DFT results

crystal  symmetry  system  theory  result
ScF3  Pm-3m  Sn substituting for Sc, 1 in 8  B1WC  calculated largest gap near EF 4.298 eV; calculated E_gap (HOMO-LUMO) 0.929 eV; total magnetization of the cell 0.999 μ_B; maximum site-projected spin moment 0.483 μ_B
Al3PSb2  Pm  Te at the Sb position (site 4 of 4), 1 of 16 replaced  HSE06  calculated largest gap near EF 1.232 eV; calculated E_gap (HOMO-LUMO) 0.000 eV